Simulation summary

Task: estimate the DD-r2SCAN result for an O substitutional on N (ON) in hexagonal boron nitride (spin-polarized, total moment 0 μB at charge state +1 and 1 μB at charge state 0) (remark: such values missed their lab check).
Answer: Franck–Condon relaxation energy in charge state +1 after a vertical transition from charge state 0 1.70 eV, Huang–Rhys factor in charge state +1, starting from the geometry of charge state 0 29, ħΩ (charge +1, +1/0 configuration coordinate) 56 meV, Franck–Condon relaxation energy in charge state 0 after a vertical transition from charge state +1 0.79 eV, Huang–Rhys factor in charge state 0, starting from the geometry of charge state +1 13 and ħΩ (charge 0, +1/0 configuration coordinate) 54 meV

Task: estimate the r2SCAN with half a core hole result for an O atom (neighbours In at 2.00 Å (which has 5 O), In at 2.09 Å (5 O), In at 2.12 Å (6 O)) in amorphous indium gallium zinc oxide with an atomic ratio of In:Ga:Zn = 10:1:1 (defect-free, melt-quenched sample 7, broadened by 1 eV, energy scale aligned to the experimental peak of ZnO) (remark: not checked against measurements; a learned potential made the glass).
Answer: O K-edge XANES peak height (absolute cross section, peak 1 of 4) 1.14 Mb, O K-edge XANES peak height (absolute cross section, 2nd of 4 peaks) 0.76 Mb, peak absorption cross section σ_peak at the oxygen K edge (3rd peak out of 4) 0.63 Mb and cross section at the 4th of 4 maxima in the O K-edge XANES 0.57 Mb

Q: What does r2SCAN with a full core hole give for an O atom (neighbours Ga at 1.81 Å (which has 4 O), Ga at 1.91 Å (3 O), Zn at 1.94 Å (4 O); 3.16 Å from the defect) at an O vacancy (charge 0; the missing O was bonded to 3 Ga; nearest metals Ga at 1.6 Å, Ga at 1.6 Å, Ga at 2.9 Å, Zn at 3.7 Å and Ga at 3.7 Å) in non-crystalline Ga-Zn oxide of metal composition Ga:Zn = 5:1 (remark: such values missed their lab check; a learned potential made the glass)?
A: The E_onset(with defect) − E_onset(without defect) for the same atom's O K-edge absorption is -0.64 eV and the O K-edge absorption centroid shift relative to the same atom without the defect is 0.00 eV.

Q: What does ωB97M-V//ωB97X-D3(BJ) give for the gas-phase conversion of W(NH₂)₂Br₃ to W(NH₂)₃Br₂ via protonolysis by NH₃ with release of HBr (remark: this method missed its lab check on transition metals' reaction enthalpies; strong spin-orbit coupling is left out)?
A: The ΔH_rxn at 298 K is 22.2 kJ mol⁻¹, the Gibbs free energy of reaction at 100 °C and 1 bar is 23.3 kJ mol⁻¹, the Gibbs free energy of reaction at 200 °C and 1 bar is 23.0 kJ mol⁻¹, the Gibbs free energy of reaction at 300 °C and 1 bar is 22.4 kJ mol⁻¹ and the Gibbs free energy of reaction at 400 °C and 1 bar is 21.7 kJ mol⁻¹.

Q: What does RPBE give for a platinum adatom on rhodium (111) (remark: the same calculation in r2SCAN+rVV10 missed its lab check on metal adatoms)?
A: The atomic adsorption energy with respect to the isolated atom (negative means binding) is -4.050 eV.

Task: estimate the harmonic transition-state theory on optB88-vdW//rev-vdW-DF2 result for the reaction Si2H6* → 2 SiH3* on Co/Si-terminated CoSi(100) precovered with 2.6 acac per nm² (1.56 nm² cell, acac: acetylacetonate) (remark: the same calculation in rev-vdW-DF2 missed its lab check on clean surfaces' barriers; the barrier may be too high, as the path starts above the reactants' lowest state).
Answer: lg(k_rev/s⁻¹) at 300 °C, site-normalised, unit coverages 2.9 and log10(reaction probability per collision from the gas) at 300 °C, site blocking by the layer ignored -10.3

Q: What does r2SCAN on r2SCAN+rVV10 geometries give for a free-standing (100) film of 6 cation layers cut from polar orthorhombic (Pca21) ZrO2 (polar axis c, 1×2 cell, bare, doped with 1 Nb for Zr and 1 N for O per 51 Å² cell, dopants in the second cation layer) (remark: the same calculation in r2SCAN+rVV10 missed its lab check; the doped film is only metastable with the dopants in the middle)?
A: The segregation energy from the film center, negative if favorable is -0.153 eV per Nb.

Task: estimate the rev-vdW-DF2 result for the elementary step COOH* → CO* + OH* over Si/Ti-terminated C54-TiSi₂(131) with lattice axes ordered a < b < c (remark: not checked against measurements).
Answer: energy of reaction with all species adsorbed separately -1.25 eV

Q: What does BEEF-vdW on rev-vdW-DF2 geometries give for an ordered monolayer of the phosphonic acid C4H11O3P (R-PO(OH)2 → RPO3H* + ½ H2, R = butyl) on bare CoSi2(111), ending in a Si-Co-Si trilayer (3.28 molecules per nm², 2 per cell) (remark: not checked against measurements; a proton has passed between the heads, so the equation gives their average form; includes a rearrangement of the surface)?
A: The ΔE_rxn per molecule (vs uncoated surface + gas, negative if favourable) is -1.90 eV.

Q: What does HSE06-D3(BJ)//r2SCAN+rVV10 give for the etch step *YF3 + *O + HF(g) + H2O(g) → *YF3-F + *O-H + H2O(g) (HF splitting its H-F bond over YF3 and O, with H2O as the proton's relay) on fluorinated bixbyite Y₂O₃(111) (F: 9.3 nm⁻²) (in-plane cell area of 1.94 nm²) (remark: one edge is a state of the slab's back; the surface has many forms, and lower ones may exist)?
A: The calculated pre-reaction bandgap of the thin slab with surface states is 4.44 eV, the highest occupied level of the slab relative to the vacuum level before reaction is -6.30 eV, the lowest unoccupied orbital energy of the initial slab on the absolute vacuum scale is -1.87 eV, the calculated band gap of the thin slab at the transition state, including surface states is 4.42 eV, the calculated post-step slab gap (thin slab, incl. surface states, free of gaseous products) is 4.43 eV and the vacuum-aligned highest occupied level of the product slab, free of gaseous products is -6.83 eV.

Task: estimate the DFT (r2SCAN) result for an O atom (bonded to 3 In and 1 Zn; to 3 In and 2 Zn without the defect; 1.50 Å from the defect) at an O vacancy (charge +2; the missing O was bonded to 2 In, 1 Ga and 1 Zn; nearest metals Ga at 2.0 Å, In at 2.1 Å, Zn at 2.2 Å, In at 2.2 Å and In at 3.4 Å) in amorphous indium gallium zinc oxide with an atomic ratio of In:Ga:Zn = 3:2:1 (remark: not checked against measurements; a learned potential made the glass; without the cell's charged background, about 0.2 eV higher per unit of positive charge; with the core hole its sign may differ).
Answer: ΔEB(O 1s, initial state) with respect to the pristine-film O average 0.09 eV and O 1s binding energy shift without final-state effects, relative to the same atom in the absence of the defect 0.52 eV

Task: estimate the HISS result for a regular O atom near the interface of amorphous SiO2 on rutile SnO2(101) (3.7 Å into the amorphous SiO2 from interface 1, total charge +1, reaction: O-H → H on another O, sought towards the channel's middle) (remark: one path at one site in one model; a higher saddle may be missing; the reactants have a lower arrangement; not checked against measurements).
Answer: activation energy of the forward reaction 0.58 eV

Task: estimate the DFT (r2SCAN) result for Sc at the Σ3 (112)[1-10] symmetric tilt grain boundary (coherent twin) in bcc Mo (1.37 solute atoms per nm²) (remark: this method missed its lab check; the solute's site lies off the boundary plane).
Answer: segregation energy at the most favorable segregation site, referenced to the lowest-energy bulk Mo site (negative means segregation is favorable) 0.00 eV

Task: estimate the RPBE//rev-vdW-DF2 result for the reaction cyclo[C(CH3)(SiCl3)CHCHCHCH]* → cyclo[C(CH3)(SiCl2)CHCHCHCH]* + Cl* on Si-terminated ZrSi2(021) (axes c < a < b) (remark: not checked against measurements).
Answer: energy of reaction with all species adsorbed separately -0.69 eV

Task: estimate the r2SCAN+rVV10//rev-vdW-DF2 result for N(CH₃)₂* + SiF₃* formation from SiF₃N(CH₃)₂* on the (210) plane of HfSi with a terminating Si layer (unit cell edges b < c < a) (remark: the same calculation in rev-vdW-DF2 missed its lab check; DFT didn't follow the whole path).
Answer: intrinsic activation energy of the surface step, from the adsorbed reactant 0.54 eV and apparent activation energy relative to the gas-phase reactant -0.51 eV

Q: What does PBEsol ΔSCF on r2SCAN+rVV10 geometries give for a C atom (bonded to 2 H, C and S) of intact adsorbed EtSH on amorphous HfO2 with 6.7 F per nm² (coverage 0.84 per nm²) (remark: not checked against measurements; one small patch, and a learned potential made the glass; the surface is metastable, as it has a lower form)?
A: The C 1s BE shift from C bonded to 2 H, C and S in gaseous EtSH is -0.13 eV.

Q: What does RPBE give for As on a Si site at the Si-terminated NiSi₂(111)/N-terminated TiN(111) coincidence interface (one impurity atom per 0.88 nm², near-coincidence match of 7:12 surface cells, in-plane rotation 10.9°, misfit accommodated by straining TiN -2.8% and -2.8%) (remark: not checked against measurements; an idealized interface, with no sites tried inside the TiN)?
A: The minimum segregation energy over all sites, relative to a substitutional site in bulk NiSi₂ (negative if bound) is -0.38 eV.

Q: What does binary-encounter-Bethe (BEB) theory on G0W0 levels//ωB97X-D3(BJ) give for gaseous PCl (name: phosphorus monochloride) (remark: not checked against measurements)?
A: The total ionisation cross section σ_ion for 70 eV electrons is 7.18 Å², the total ionisation cross section σ_ion for 100 eV electrons is 6.70 Å², the total ionisation cross section σ_ion for 200 eV electrons is 4.99 Å², the total ionisation cross section σ_ion for 500 eV electrons is 2.78 Å² and the total ionisation cross section σ_ion for 1000 eV electrons is 1.65 Å².

Task: estimate the DD-PBE0 on HSE06 geometries result for an Au substitutional on Ga (AuGa) in wurtzite gallium(III) nitride (P6₃mc) (charge +1, spin 3/2, about C3v symmetry, nucleus: Ga with 4 N at 1.94 to 1.95 Å, 5.52 Å from the atom with the most spin, mean of 3 alike) (remark: the isotropic part lacks core polarization).
Answer: ⁶⁹Ga isotropic hyperfine coupling -2.44 MHz and b(⁶⁹Ga) (axial hf term, A∥ = a + 2b) 0.14 MHz

Q: What does r2SCAN molecular dynamics give for one impact of a neutral 25 eV O atom on rearranged amorphous Si₃N₄ with NH₂ and NH groups (0° off-normal, 0 K slab, initial line of flight 1.12 Å from N (z = 4.2 Å) and 0.41 Å from Si (z = 5.2 Å), depth z positive into the slab from the outermost host atom) (remark: one trajectory, not a mean; a learned potential made the glass)?
A: The rise in potential energy 22.2 fs into the simulation is -0.91 eV, the rise in potential energy 25.7 fs into the simulation is -0.40 eV, the rise in potential energy 31.1 fs into the simulation is 11.46 eV, the rise in potential energy 37 fs into the simulation is 5.01 eV, the rise in potential energy 65.2 fs into the simulation is 12.64 eV and the rise in potential energy 123.9 fs into the simulation is 9.73 eV.

Task: estimate the hybrid DFT (HSE06) result for interstitial O near the a-HfO₂/a-InGaZn₄O₇ interface (2.4 Å past interface 1 into the amorphous HfO₂, for q = +2 bound to 3 Hf + 1 O, for q = -2 bound to 4 Hf, EF at the a-InGaZn₄O₇ valence-band edge, reference O₂ molecules) (remark: one site in one model; its depth differs with its charge; not checked against measurements).
Answer: formation energy of the +1 charge state 0.12 eV

Task: estimate the DD-PBE0 on HSE06 geometries result for a Sn substitutional on Al (SnAl) in 2H-aluminum nitride (charge 0, spin 1/2, about Cs symmetry, nucleus: Al with 4 N at 1.88 to 1.91 Å, 3.0 Å from the atom with the most spin, mean of 2 alike) (remark: this charge is never the stable one; the isotropic part lacks core polarization).
Answer: isotropic ²⁷Al HFCC -10.1 MHz and ²⁷Al dipolar hyperfine coupling b (A∥ = a_iso + 2b) 1.24 MHz

Task: estimate the CCSD(T)//ωB97X-D3(BJ) result for the gas-phase dissociative ionization e⁻ + Zr(MeCp)(OMe) → Zr(MeCp) + OCH3⁺ (rearranged) + 2 e⁻ (remark: not checked against measurements; a ground state's spin is unsure).
Answer: 0 K thermochemical limit for the reaction 12.53 eV

Task: estimate the DD-RSH-CAM result for Na on Zr's site in ZrSiO4 (I41/amd) (remark: a further charge may be stable).
Answer: highest stable defect charge state 3 e and q_min (lowest stable charge state) -3 e

Q: What does r2SCAN+rVV10//rev-vdW-DF2 give for the reaction Mo((CH3)3CN)2(N(CH3)2)2* → Mo((CH3)3CN)(N(CH3)2)2* + (CH3)3CN* on Si-terminated tetragonal MoSi2(112) precovered with 3.6 I per nm² (A = 1.65 nm²) (remark: the same calculation in rev-vdW-DF2 missed its lab check on clean surfaces' barriers; the surface itself rearranges)?
A: The intrinsic activation energy of the surface step, from the adsorbed reactant is 2.51 eV and the apparent activation energy relative to the gas-phase reactant is -0.60 eV.

Q: What does DFT (r2SCAN) give for H interstitial in amorphous In-Ge-O (In:Ge = 5:1) (-1 charge state, Ge–OH–In hydroxyl, d(Ge–O) = 1.89 Å, d(In–O) = 2.27 Å, d(H···O) = 2.0 Å to the next O) (remark: a learned potential made the glass; this method's wavenumbers just missed their lab check)?
A: The harmonic O-H stretching frequency is 3538 1/cm, the O-H bond length is 0.975 Å and the net Bader charge of H is 0.61 e.

Q: What does DFT (r2SCAN) give for an O atom (bonded to 2 Ga and 1 Zn; 2.98 Å from the defect) at an O vacancy holding one H (charge +1; as H on metal; the missing O was bonded to 3 Ga; nearest metals Ga at 1.6 Å, Ga at 2.2 Å, Ga at 2.7 Å, Zn at 3.2 Å and Ga at 3.5 Å) in non-crystalline Ga-Zn oxide of metal composition Ga:Zn = 2:1 (remark: such values missed their lab check; a learned potential made the glass)?
A: The C_Q (e²qQ/h) of ¹⁷O is 5.16 MHz and the electric field gradient asymmetry parameter is 0.60.

Q: What does r2SCAN on r2SCAN+rVV10 geometries give for a surface O atom (bonded to Si, and to Si of the adsorbate; 0.3 Å below the adsorbate-free surface's top heavy atom) beside the adsorbed product of the step O-Si(OEt)3* → O-SiH(OEt)2* + MeCH=O (earlier: Si(OEt)4 binds at O-H and loses OEt as EtOH) on α-cristobalite SiO₂(101) with 4.9 Q³ silanols/nm² (θ = 0.61 nm⁻²) (remark: the product may have lower forms)?
A: The Bader charge on O in the ground state is -1.63 e and the QTAIM charge of O in the presence of the core hole, including the hole's charge is -0.91 e.

Q: What does transition-state theory on RPBE with r2SCAN+rVV10's prefactor give for the Pt monomer at an A step (square microfacet) on Ag(111) (remark: the same calculation in r2SCAN+rVV10 missed its lab check on barriers; the adatom is metastable, as it's lower once it enters or rearranges the surface)?
A: The hop frequency per pathway for crossing the descending step at 25 °C is 0.023 s⁻¹, the hop frequency per pathway for crossing the descending step at 100 °C is 14 s⁻¹, the hop frequency per pathway for crossing the descending step at 250 °C is 20000 s⁻¹ and the hop frequency per pathway for crossing the descending step at 400 °C is 1.2e+06 s⁻¹.

Q: What does DFT (r2SCAN) give for a Ga atom (bonded to 4 O; to 5 O without the defect; 2.17 Å from the defect) at an O vacancy (charge +2; the missing O was bonded to 2 Ga and 2 Zn; nearest metals Ga at 2.2 Å, Zn at 2.4 Å, Zn at 2.5 Å, Ga at 2.6 Å and Ga at 3.2 Å) in non-crystalline Ga-Zn oxide of metal composition Ga:Zn = 1:1 (remark: not checked against measurements; a learned potential made the glass; without the cell's charged background, about 0.2 eV higher per unit of positive charge; with the core hole its sign may differ)?
A: The ΔEB(Ga 1s, initial state) with respect to the pristine-film Ga average is -0.07 eV and the Ga 1s binding energy shift without final-state effects, relative to the same atom in the absence of the defect is 0.51 eV.

Q: What does transition-state theory on r2SCAN+rVV10 give for the reaction Cl* + H* → HCl(g) (recombinative desorption) at the two atoms of one dimer (Si-Cl and Si-H) on otherwise bare Si₀.₅Ge₀.₅(001)-2×1 (surface supercell of 2.46 nm²) (remark: this method missed its lab check on barriers; a lower path may exist; one random arrangement of the alloy; the saddle may be that of another motion)?
A: The log k (base 10, s⁻¹), 400 °C is -6.4, the log k (base 10, s⁻¹), 600 °C is -1.5, the log k (base 10, s⁻¹), 800 °C is 1.6 and the log k (base 10, s⁻¹), 1000 °C is 3.7.

Q: What does transition-state theory on r2SCAN+rVV10 with RPBE's prefactor give for a single Hf adatom at a close-packed step of fcc Co(100) (remark: this method missed its lab check on barriers; the adatom is metastable, as it's lower once it enters or rearranges the surface)?
A: The hopping rate per path along the step edge, at its foot, at 25 °C is 1.6e+09 s⁻¹, the hopping rate per path along the step edge, at its foot, at 100 °C is 6.1e+09 s⁻¹ and the hopping rate per path along the step edge, at its foot, at 250 °C is 2.8e+10 s⁻¹.